Computed values

Within ωB97M(2) with measured sublimation enthalpies, the reaction Ni(iPr-amd)2(g) → Ni(s) + 2 CH3CH(CH3)NCHCH3(g) + 2 C2H2(g) + 2 HCN(g) + 3 H2(g) (iPr-amd: N,N'-diisopropylacetamidinate) (remark: the same calculation in ωB97M-V missed its lab check) is found to have a reaction enthalpy ΔH at T = 298 K of 8.22 eV.